First-principles data

crystal  system  functional  remark  result
InGaZnO4 (amorphous, low density, 5.53 g/cm³)  O atom (neighbours In at 2.09 Å (which has 5 O), In at 2.14 Å (4 O), In at 2.21 Å (5 O), In at 2.21 Å (6 O)), pristine structure from quench run 7  r2SCAN ΔSCF  not checked against measurements; a learned potential made the glass  oxygen 1s core-level binding energy minus its mean value in the film without defects 0.01 eV
C on O's site with added F near the interface of amorphous SiO2 on amorphous InGaZnO4 (model 2)  2.0 Å into the amorphous InGaZnO4 from interface 1  TASK  one site in one model; the glass itself may hold the carrier; includes a wider rearrangement of the stack; the same calculation in HSE06 missed its lab check  E_t − E_v (+3/+1), a-InGaZnO4 1.82 eV
CF3COOH adsorbed on α-cristobalite SiO2(101) with a mixed termination of 2.4 trimethylsiloxy and 2.4 OH nm⁻²  coverage 0.61 per nm², reacted: C3H4O2F3 (with CH3 from the surface, on Si)  ωB97M-V//r2SCAN+rVV10  not checked against measurements; one of several forms of this termination; other products may be lower  energy of reactive adsorption from the gas phase, negative for exothermic adsorption -1.79 eV
a-Al2O3 with a surface OH coverage of 7.2 per nm²  reaction MoCl5 → MoCl4* + Cl* at a full inhibitor layer of hexafluoroacetylacetone (enol) (bound by Hhfac + OH* → C5HO2F6* + H2O; 2.7 per nm²), 1.11 nm² periodic slab, gas held at 10 Pa  transition-state theory on r2SCAN+rVV10  not checked against measurements; an unconfirmed saddle; one patch of a glass that a learned potential made; the slab has a lower form; with estimated vibrations  E_a(from adsorbed state, 400 °C) in the Arrhenius rate law 1.81 eV; log10 of the frequency factor for reaction of the adsorbed molecule in s⁻¹ at 400 °C 10.3; log10(k/s⁻¹) from the adsorbed state at 400 °C -3.2; log10(forward TOF / s⁻¹) at 400 °C, without the back reaction -13.1
C2H4(ads) → CH2CH(ads) + H(ads) on Ir(111) at a CH precoverage of 7.8 nm⁻²  cell cross-section 1.03 nm^2  harmonic transition-state theory on optB88-vdW//rev-vdW-DF2  the same calculation in rev-vdW-DF2 missed its lab check on clean surfaces' barriers  log10 of the rate constant of the forward reaction in s⁻¹ at 200 °C 7.2; log10 of the rate constant of the forward reaction in s⁻¹ at 300 °C 8.2; log10 of the rate constant of the forward reaction in s⁻¹ at 400 °C 8.9; log10 of the backward rate constant in site⁻¹ s⁻¹ at 300 °C and unit coverages 8.2
originally adsorbate-free bixbyite In2O3(111) following oxygen-to-fluorine exchange (5.1 O removed per nm², 2 F added per O removed)  1.78 nm^2 surface supercell  r2SCAN+rVV10  a rebuilt layer, which a real surface needn't reach  initial mean Bader charge of surface In later bonded to 1 added F 1.93 e; mean Bader charge of surface In bonded to 1 added F, after modification 1.97 e; mean interatomic distance, prior to modification, along the In–O back bonds that stay intact, for surface In binding 1 added F 2.200 Å; d_bb(In–O), mean over intact back bonds, after modification, surface In bonded to 1 added F 2.165 Å
a shorted capacitor of tetragonal (P4mm) BaTiO3 (001) between SrO-ended SrRuO3(001) electrodes  17 cation planes thick, ending in TiO2, cubic perovskite SrRuO3 strained to fit the film, abrupt single-domain model, with Zr in place of all the outermost cations at its top interface, polarized away from the top interface  r2SCAN+rVV10  the same calculation in HSE06 missed its lab check; a band edge is near the Fermi level in r2SCAN+rVV10, so carriers may spill into the film  electron barrier height for polarization directed away from the interface 0.89 eV; φ_Bn at the interface where P points from the film into the electrode 0.28 eV; E_F − E_V at the interface that the polarisation points away from 1.33 eV; φ_Bp at the interface where P points from the film into the electrode 1.93 eV
In-Ga-Zn oxide (amorphous, 1:1:2 metal atomic ratio)  Zn atom (neighbours O at 1.93, 1.94 and 2.23 Å; nearest metal Zn at 2.61 Å; 1.74 Å from the defect) with the most spin in its sphere at an O vacancy (charge +1; the missing O was bonded to 1 In, 1 Ga and 2 Zn; nearest metals Zn at 1.7 Å, Zn at 2.0 Å, In at 2.3 Å, Ga at 2.9 Å and Ga at 3.7 Å)  HSE06 on r2SCAN geometries  not checked against measurements; a learned potential made the glass; the isotropic part lacks core polarization; this form is never the stable one in HSE06  contact hyperfine coupling to the Zn-67 nucleus 371 MHz; ⁶⁷Zn hyperfine coupling A_xx (smallest-magnitude principal value) 358 MHz; principal ⁶⁷Zn hyperfine coupling constant of intermediate magnitude 361 MHz; ⁶⁷Zn hyperfine tensor eigenvalue of greatest magnitude 394 MHz
aqueous equilibrium [CeF5(H2O)2]⁻ + F⁻ ⇌ [CeF6]²⁻ + 2 H2O  -  r2SCAN-D4/SMD//B3LYP-D4 with no outer waters  the same calculation in ωB97M-V/SMD missed its lab check; the method's mean absolute error on like measurements is 8.8 log units  log10 of the complex formation constant at 25 °C 15.9
Mo(110)-(2×1)-O (θ = 1/2, 3-fold hollow sites)  O atom (bonded to S) of intact adsorbed MeSO3H, adsorbate coverage of 0.89 per nm²  r2SCAN on r2SCAN+rVV10 geometries  at best metastable, as a reacted form is lower  Bader effective charge of oxygen in the ground state -1.29 e; final-state Bader charge of O, including the core-hole charge -0.74 e; screening electrons gained by the adsorbate with the core hole (Bader count, which overstates charge transfer) 0.29
fluorinated (-111) facet of m-HfO2 carrying 18.3 F per nm²  one impact of a neutral 25 eV H atom, incident along the normal, aimed at a point 0.1 Å from the highest Hf atom, on a line that passes 0.54 Å from F 1.8 Å above the top and 0.10 Å from Hf at the top, slab at 0 K, depths below the host's highest atom, negative above it  r2SCAN molecular dynamics  one trajectory, not a mean  potential energy gain after 0.1 fs -0.01 eV; potential energy gain after 1 fs 0.03 eV; potential energy gain after 2 fs 0.39 eV; potential energy gain after 2.9 fs 1.41 eV; potential energy gain after 3.9 fs 7.47 eV; potential energy gain after 4.9 fs 2.52 eV
bare ruthenium(0001)  reaction Ru(chd)(CO)3 → Ru(chd)(CO)2* + CO* (Ru(chd)(CO)3 = tricarbonyl(1,3-cyclohexadiene)ruthenium) at a full inhibitor layer of acetic acid (bound by AcOH → C2H3O2* + ½ H2; 7.6 per nm²), 1.57 nm² periodic slab, gas held at 10 Pa  transition-state theory on rev-vdW-DF2//r2SCAN+rVV10  not checked against measurements; a surface atom is drawn up, over an unknown barrier; from a constrained structure, not a true saddle; the final products' energy is unknown; the inhibitors move aside, over an unknown barrier; the top may be a constrained point on the way into the layer; with estimated vibrations  log10 of the net turnover frequency in s⁻¹ at 150 °C, neglecting competing reactions -48.4; log10 of the net turnover frequency in s⁻¹ at 250 °C, neglecting competing reactions -39.9; log10 of the net turnover frequency in s⁻¹ at 350 °C, neglecting competing reactions -34.1
an isolated pair of neutral Be and Cd atoms  lowest electronic state found, classical scattering by the repulsive part of the potential, by centre-of-mass energy  scalar-relativistic CCSD(T)  not checked against measurements; less sure, as one determinant describes the pair poorly  momentum-transport cross section for collisions at 100 eV 2.37 Å²; momentum-transport cross section for collisions at 300 eV 1.30 Å²; momentum-transport cross section for collisions at 1000 eV 0.566 Å²; momentum-transport cross section for collisions at 3000 eV 0.237 Å²
aqueous-phase [Pd(C2H8N2)(H2O)2]2+  square planar, singlet, ligand bound by 2 amine N; ligand, in any protonation state: ethylenediamine  B3LYP-D4/C-PCM with no outer waters  -  Pd–N_amine bond distance 2.026 Å; Pd–OH2 bond length 2.096 Å
clean (110) surface of tungsten  C atom (bonded to H, C and S, and to W of the surface; one of 2 alike) of intact adsorbed thiophene, adsorbate coverage of 0.88 per nm²  r2SCAN ΔSCF on r2SCAN+rVV10 geometries  not checked against measurements; at best metastable, as a reacted form is lower  core-level C 1s binding-energy shift (relative to C bonded to H, C and S in gaseous thiophene, after adding the adsorbate-free surface's work function) -1.69 eV; initial-state part of the C 1s shift (relative to C bonded to H, C and S in gaseous thiophene, after adding the adsorbate-free surface's work function) 1.16 eV; final-state (screening) part of the C 1s shift (relative to C bonded to H, C and S in gaseous thiophene, after adding the adsorbate-free surface's work function) -2.85 eV
bare Si(100), with buckled dimers (p(2×2))  band of the symmetric C-H stretch of CH3 bonded to Si (3 modes per cell) at the reacting site after the step SiMe3(NMe2) → SiMe3* + NMe2*, 1.2 nm² cell  rev-vdW-DF2  the product may have lower forms  mean length of the bonds involved in the stretch 1.104 Å
surface-bound TiCl3 on silicon-terminated C54-TiSi2(111)  -  optB88-vdW//rev-vdW-DF2  the same calculation in rev-vdW-DF2 missed its lab check on binding energies  free energy of adsorption with harmonic vibrational contributions at 200 °C and 10 Pa -0.67 eV; free energy of adsorption with harmonic vibrational contributions at 300 °C and 10 Pa -0.41 eV; free energy of adsorption with harmonic vibrational contributions at 400 °C and 10 Pa -0.15 eV
dissociative ionization of gas-phase CuF2 by electron impact to give CuF⁺ + F + 2e⁻  -  CCSD(T)//ωB97X-D3(BJ)  not checked against measurements  thermochemical threshold E_th(0 K) 14.33 eV
gaseous CoCl⁻  quartet, anion of: cobalt monochloride  ωB97X-D3(BJ)  -  Hirshfeld charge on Co -0.51 e; Hirshfeld charge on Cl -0.49 e; Hirshfeld spin population on the Co atom 2.91; Hirshfeld spin population on the Cl atom 0.09
In-Ga-Zn oxide (amorphous, 5:1:6 metal atomic ratio)  O atom (bonded to 1 In and 3 Zn; 3.33 Å from the defect) at an O vacancy (charge 0; the missing O was bonded to 2 In, 1 Ga and 1 Zn; nearest metals Ga at 1.6 Å, In at 1.8 Å, Zn at 2.3 Å, In at 2.7 Å and In at 3.5 Å)  HSE06 on r2SCAN geometries  such values missed their lab check; a learned potential made the glass  ¹⁷O C_Q 2.41 MHz
β-Si3N4(10-10) with 4.5 NH2 and 4.5 NH per nm²  band of the symmetric N-H stretch of hydrogen-bonded NH2 bonded to Si (6 modes per cell), 1.3 nm² cell  GGA-PBEsol  not checked against measurements  infrared intensity per cell for polarization perpendicular to the surface 14 km/mol
Si0.5Ge0.5(100)-2×1 capped with one Cl per dimer atom  etch step (*Ge)(*Si)SiCl2 → the surface without it + SiCl2(g) (SiCl2 leaving; once the site has reacted with 1 HCl), 1.22 nm^2 surface supercell  HSE06-D3(BJ)//r2SCAN+rVV10  r2SCAN+rVV10 missed its lab check on barriers; a lower path may exist; includes the strain of a crowded layer; one random arrangement of the alloy; the product is barely a minimum; the saddle may be that of another motion  reverse barrier from the adsorbed products 0.02 eV
a-InZnO (In:Zn = 1:5)  Zn atom (neighbours O at 1.91, 1.95 and 1.96 Å; H at 1.73 Å; nearest metal Zn at 2.97 Å; 1.73 Å from the defect) at interstitial H (charge 0; as H on metal; nearest metals Zn at 1.7 Å, Zn at 1.7 Å, Zn at 2.4 Å, Zn at 2.7 Å and Zn at 2.8 Å)  r²SCAN  a learned potential made the glass; the isotropic part lacks core polarization; this form is never the stable one in HSE06  contact hyperfine coupling to the Zn-67 nucleus -29.9 MHz; ⁶⁷Zn hyperfine coupling A_xx (smallest-magnitude principal value) -16.3 MHz; principal ⁶⁷Zn hyperfine coupling constant of intermediate magnitude -30.6 MHz; ⁶⁷Zn hyperfine tensor eigenvalue of greatest magnitude -42.7 MHz
fcc Cu Σ5(310)[001] symmetric tilt grain boundary with substitutional Sb  0.20 nm² of boundary per Sb atom, tensile test along the boundary normal at T = 0 K, in-plane lattice constants held fixed, 40-site bicrystal, shortest in-plane dimension 3.6 Å, boundary separation 12 Å, zero strain at the length of the solute-free bicrystal  r²SCAN  -  distance between the Cu-Cu neighbours that the load stretches most (at 0% strain) 2.54 Å; largest interstitial hole radius at 0% strain, measured to the nearest atom centre 2.0 Å